Simulation summary

the Σ17 (530)[001] symmetric tilt grain boundary in bcc Mo was studied in r2SCAN, where its shortest Mo-Mo distance equals 2.45 Å.